Calculated properties

Within DFT-LDA, Nb3WAl2B2 (P3m1) is found to have a theoretical band gap Eg of 0.0 eV.
AlB2-type TaB2 (P6/mmm) (-1.5% uniaxial strain along [0001]) was studied in MVS, where its theoretical band gap Eg equals 0.0 eV. In the lab, unstrained TaB2 (P6/mmm) shows a band gap of 0 eV (metallic, no gap).
Sb4N6Se (Pnnm, #58) was studied in DFT-LDA, where its theoretical band gap Eg equals 0.2 eV.
ordered MgSiSb0.5P0.5As (P1, #1) was studied in HSE06 hybrid DFT, where its theoretical band gap Eg equals 1.5 eV.
PbMg2SeTe2 (Cm, #8) was studied in HSE06 hybrid DFT, where its theoretical band gap Eg equals 2.0 eV.
Within HISS, Bi5SiS4 (I4/m, #87) is found to have a theoretical band gap Eg of 0.0 eV.
ordered Hg0.25Cd0.75S0.75Te0.25 (P3m1, #156) was studied in DFT-LDA, where its theoretical band gap Eg equals 0.0 eV.
Within r2SCAN meta-GGA, YSbS (P4/nmm, #129) is found to have a theoretical band gap Eg of 0.0 eV.
TiRuCoCu (Pmmm) was studied in mBEEF, where its theoretical band gap Eg equals 0.0 eV.
As4Te3 (R-3m, #166) was studied in HSE12s, where its theoretical band gap Eg equals 0.0 eV.
Pb3SrTa2O9 (P-3m1, #164) was studied in HSE06 hybrid DFT, where its theoretical band gap Eg equals 3.8 eV.
LaMn2Si2N (Cmmm, #65) (under uniaxial strain of -0.5% in the [100] direction) was studied in r2SCAN meta-GGA, where its theoretical band gap Eg equals 0.0 eV.
Within MVS, WRu8 (I4/mmm, #139) is found to have a theoretical band gap Eg of 0.0 eV.
CuGa4MnSe8 (R3m, #160) ((0001) plane strained biaxially by +4.5%) was studied in DFT (PBEsol), where its theoretical band gap Eg equals 0.0 eV.
Within BLYP, Cu2ZnSnO4 (P-1) (C2/m order) is found to have a theoretical band gap Eg of 0.5 eV.
AgScSe2 (P3m1) was studied in HSE06 hybrid DFT, where its theoretical band gap Eg equals 2.1 eV.
Within HSE06 hybrid DFT, BaLaPSe (R3m, #160) (lattice fixed to that of SrLaPSe) is found to have a theoretical band gap Eg of 1.3 eV.
C12Cl8N4S2 (C2/m, #12) was studied in N12, where its theoretical band gap Eg equals 0.2 eV.
Within HSE06@PBE, ordered CdSe0.75Te0.25 (Cm, #8) ((100) plane strained biaxially by -1.2%) is found to have a theoretical band gap Eg of 1.1 eV.
MgSn2O3 (C2/m, #12) ((001) plane strained biaxially by -1%) was studied in HSE06+D3, where its theoretical band gap Eg equals 2.3 eV.
YRh6Ge4 (P-6m2, #187) was studied in LDA+SOC, where its theoretical band gap Eg equals 0.0 eV.
Within WC, Cd4SnSTe4 (R-3m) is found to have a theoretical band gap Eg of 0.0 eV.
TaW4 (I4/m, #87) was studied in HSE06 hybrid DFT, where its theoretical band gap Eg equals 0.0 eV.
CaPb2Hf3O9 (Cmmm, #65) was studied in HSE06 hybrid DFT (remark: doubtful: the k-points may have missed a band edge, or a crossing of bands), where its theoretical band gap Eg equals 4.3 eV.
Within r2SCAN meta-GGA, Bi2WO6 (C2/m, #12) (under uniaxial strain of -3% in the [010] direction) is found to have a theoretical band gap Eg of 2.3 eV.
Within r²SCAN+D3(BJ)-ATM, C10H6S2 (P-1, #2) is found to have a theoretical band gap Eg of 2.5 eV.
Within AM05, SnSi4O9 (C2, #5) is found to have a theoretical band gap Eg of 3.5 eV.
UAg2Si2 (I4/mmm) was studied in LDA (VWN), where its theoretical band gap Eg equals 0.0 eV.
Within HSE06 hybrid DFT, Hg5ZnSTe5 (P3m1, #156) (lattice fixed to that of Cd5ZnSTe5) is found to have a theoretical band gap Eg of 0.0 eV.
Within r2SCAN meta-GGA, Ag4Ge2S4TeSe (Cm) (-1% biaxial strain in the (001) plane) is found to have a theoretical band gap Eg of 0.8 eV.
Pd5PbSb (P4/mmm, #123) was studied in HSEsol, where its theoretical band gap Eg equals 0.0 eV.
Zr2FeAl3 (R-3m, #166) (tetrahedral spin order) was studied in DFT-LDA, where its theoretical band gap Eg equals 0.0 eV.